Calculated properties

orthorhombic HfWS5 (Pmn21) (pressure: 2.5 GPa) was studied in DFT-LDA, where its electronic DOS in a window of about ±0.4 eV centered on the Fermi energy equals 0.379 states/eV per atom. Within WC, orthorhombic Ti5NiGe3Si3 (Imm2) is found to have an electronic DOS in a window of about ±0.4 eV centered on the Fermi energy of 0.703 states/eV per atom. orthorhombic SiC (silicon carbide) (Pmm2) was studied in GFN1-xTB (tight binding), where its electronic DOS in a window of about ±0.4 eV centered on the Fermi energy equals 0.207 states/eV per atom. tetragonal Ti2RuAl3 (I-4m2) ((001) plane strained biaxially by +2.4%, remaining dimensions unchanged) was studied in DFT (PBEsol), where its electronic DOS in a window of about ±0.4 eV centered on the Fermi energy equals 0.563 states/eV per atom, its strain energy equals 13.85 meV/atom and its mean in-plane stress σ∥ (positive = tensile) equals 6.201 GPa. trigonal Au3Ag4In5 (P3m1) (biaxial ε∥ = -1%, (0001) plane) was studied in optB88-vdW, where its electronic DOS in a window of about ±0.4 eV centered on the Fermi energy equals 0.325 states/eV per atom. Within rev-vdW-DF2, Ti2WMoS8 (P3m1) (+3.6% shear strain between [1-100] and [11-20]) is found to have an electronic DOS in a window of about ±0.4 eV centered on the Fermi energy of 0.201 states/eV per atom, a strain energy of 4.786 meV/atom and a shear stress τ of 2.345 GPa. Within DFT (PBE), tetragonal Ba3HfPb2O9 (P4/mmm) (remark: doubtful) is found to have an electronic DOS in a window of about ±0.4 eV centered on the Fermi energy of 0.071 states/eV per atom. Within vdW-DF2, tetragonal YInSnMoS8 (I-4m2) (remark: doubtful) is found to have an electronic DOS in a window of about ±0.4 eV centered on the Fermi energy of 0.343 states/eV per atom. orthorhombic Ta2Mo2Ge3Si5 (Amm2) was studied in optB88-vdW, where its electronic DOS in a window of about ±0.4 eV centered on the Fermi energy equals 0.300 states/eV per atom. TaMo3S6Se2 (Pm) was studied in GFN1-xTB (tight binding), where its electronic DOS in a window of about ±0.4 eV centered on the Fermi energy equals 0.343 states/eV per atom. tetragonal Ca2Ni6P5 (I4/mmm) (-1.5% [001] uniaxial strain) was studied in r2SCAN meta-GGA, where its electronic DOS in a window of about ±0.4 eV centered on the Fermi energy equals 0.513 states/eV per atom. tetragonal BaSr2Nb3O9 (P4/mmm) (biaxial ε∥ = +0.8%, (110) plane) was studied in DFT (PBEsol) (remark: doubtful), where its electronic DOS in a window of about ±0.4 eV centered on the Fermi energy equals 0.238 states/eV per atom and its strain energy equals 1.436 meV/atom. MgRu6As2P2 (Amm2) (+1% biaxial strain in the (001) plane) was studied in DFT (PBE), where its electronic DOS in a window of about ±0.4 eV centered on the Fermi energy equals 0.636 states/eV per atom, its strain energy equals 2.624 meV/atom and its mean in-plane stress σ∥ (positive = tensile) equals 3.069 GPa. hexagonal AuCo2Sn (P-6m2) (ferromagnetic) was studied in DFT-LDA, where its electronic DOS in a window of about ±0.4 eV centered on the Fermi energy equals 1.161 states/eV per atom, its spin polarisation near the Fermi level equals -59.80 % and its maximum site-projected spin moment equals 1.217 μB. orthorhombic Sr2Cu3InO7 (Pmmm) was studied in r2SCAN meta-GGA, where its electronic DOS in a window of about ±0.4 eV centered on the Fermi energy equals 0.226 states/eV per atom. Within r²SCAN+rVV10, hexagonal W5Mo2N7 (P-6m2) (applied [0001]–[11-20] shear of +3%) is found to have an electronic DOS in a window of about ±0.4 eV centered on the Fermi energy of 0.507 states/eV per atom. Within r²SCAN+rVV10, SnZnO2 (P4mm) is found to have an electronic DOS in a window of about ±0.4 eV centered on the Fermi energy of 0.130 states/eV per atom. trigonal Nb2Se3Te (P-3m1) (P-3m1 atomic arrangement with 5% mixed pairs) was studied in PBE+D3(BJ) (remark: doubtful), where its electronic DOS in a window of about ±0.4 eV centered on the Fermi energy equals 0.749 states/eV per atom. cubic Co3ZnN (Pm-3m) (collinear AFM, moments changing sign from one (111) plane to the next) was studied in RPBE, where its electronic DOS in a window of about ±0.4 eV centered on the Fermi energy equals 1.100 states/eV per atom and its maximum site-projected spin moment equals 0.504 μB. Within DFT (PBE), orthorhombic TaV3O8 (Cmmm) (with the lattice vectors of TaNb3O8) is found to have an electronic DOS in a window of about ±0.4 eV centered on the Fermi energy of 0.520 states/eV per atom, a spin polarisation near the Fermi level of 97.92 % and a maximum site-projected spin moment of 1.390 μB. Within DFT (PBEsol), monoclinic Ag10Cu2Sn3Sb (Pm) (+1.6% strain along [010], no Poisson relaxation) is found to have an electronic DOS in a window of about ±0.4 eV centered on the Fermi energy of 0.259 states/eV per atom, a strain energy of 2.133 meV/atom and a longitudinal stress in uniaxial tension (+) or compression (−) of 2.279 GPa. Within r2SCAN meta-GGA, trigonal Pd5NiTe6 (P-3m1) is found to have an electronic DOS in a window of about ±0.4 eV centered on the Fermi energy of 0.551 states/eV per atom. orthorhombic TaWMo2Se8 (Pmm2) (biaxial ε∥ = +1.2%, (010) plane) was studied in PBE+D3(BJ) (remark: doubtful), where its electronic DOS in a window of about ±0.4 eV centered on the Fermi energy equals 0.265 states/eV per atom. Pt7Si4 (Imm2) was studied in DFT (PBEsol), where its electronic DOS in a window of about ±0.4 eV centered on the Fermi energy equals 0.325 states/eV per atom. monoclinic MnFe2 (C2/m) (-2.25% [100] uniaxial strain) was studied in DFT (PBEsol) (remark: doubtful), where its electronic DOS in a window of about ±0.4 eV centered on the Fermi energy equals 1.195 states/eV per atom, its maximum site-projected spin moment equals 1.304 μB, its strain energy equals 6.678 meV/atom and its longitudinal stress in uniaxial tension (+) or compression (−) equals -8.976 GPa. Within DFT (PBE), orthorhombic Ni4GeSi (Pmmn) (+1.6% strain along [010], no Poisson relaxation) is found to have an electronic DOS in a window of about ±0.4 eV centered on the Fermi energy of 0.552 states/eV per atom, a strain energy of 2.599 meV/atom and a longitudinal stress in uniaxial tension (+) or compression (−) of 4.335 GPa. Within DFT (PBEsol), tetragonal Be12Mn (I4/mmm) is found to have an electronic DOS in a window of about ±0.4 eV centered on the Fermi energy of 0.196 states/eV per atom, a spin polarisation near the Fermi level of -19.68 % and a maximum site-projected spin moment of 1.777 μB. orthorhombic Si7C3Ge4 (Imm2) was studied in DFT-LDA, where its electronic DOS in a window of about ±0.4 eV centered on the Fermi energy equals 0.104 states/eV per atom. rhombohedral Mn2SeTe (R3m) (spin polarization neglected) was studied in LAK (remark: doubtful), where its electronic DOS in a window of about ±0.4 eV centered on the Fermi energy equals 1.226 states/eV per atom. Within DFT (PBE), tetragonal WSe3 (tungsten triselenide) (P-421m) is found to have an electronic DOS in a window of about ±0.4 eV centered on the Fermi energy of 0.606 states/eV per atom. hexagonal VTaC2 (P-6) (biaxial ε∥ = -1.2%, (11-20) plane) was studied in r2SCAN meta-GGA (remark: doubtful: the average over energy may be far from the value at the Fermi level itself, and can even change the other way), where its electronic DOS in a window of about ±0.4 eV centered on the Fermi energy equals 0.467 states/eV per atom. trigonal Fe3Mn6GeSi2 (P-3m1) (biaxial ε∥ = -0.75%, (0001) plane) was studied in LAK, where its electronic DOS in a window of about ±0.4 eV centered on the Fermi energy equals 0.465 states/eV per atom, its spin polarisation near the Fermi level equals 7.90 % and its maximum site-projected spin moment equals 2.924 μB.